Calculated properties

When one impact of a neutral 14 eV Ar atom on graphite(0001) (incident at 60° from the normal, on a line that passes 1.62 Å from C at the top and 0.99 Å from C at the top, slab at 0 K, at the moment of the greatest force on the projectile) is calculated with r2SCAN molecular dynamics (remark: one trajectory, not a mean), the force felt by the impacting particle is 7.3 eV/Å, the d(projectile–nearest C) is 2.22 Å, the projectile depth d below the host's uppermost atom (d < 0 above it) is -1.99 Å and the E_kin,proj is 10.74 eV. When one impact of a neutral 15 eV He atom on bare W(100) (incident along the normal, on a line that passes 1.27 Å from W at the top and 1.01 Å from W 1.5 Å below the top, slab at 0 K, at the moment of the greatest force on the projectile) is calculated with r2SCAN molecular dynamics (remark: one trajectory, not a mean), the force felt by the impacting particle is 45.2 eV/Å, the d(projectile–nearest W) is 1.16 Å, the projectile depth d below the host's uppermost atom (d < 0 above it) is 0.41 Å and the E_kin,proj is 1.33 eV. We ran r2SCAN molecular dynamics on one impact of a neutral 35 eV Ar atom on bare monoclinic HfO2(-111) (incident along the normal, aimed at a point 0.1 Å from the highest Hf atom, on a line that passes 1.69 Å from O at the top and 0.10 Å from Hf 0.9 Å below the top, slab at 0 K, at the moment of the greatest force on the projectile) (remark: one trajectory, not a mean) and found that its force felt by the impacting particle is 102.6 eV/Å, its d(projectile–nearest Hf) is 1.48 Å, its projectile depth d below the host's uppermost atom (d < 0 above it) is -0.52 Å and its E_kin,proj is 2.29 eV.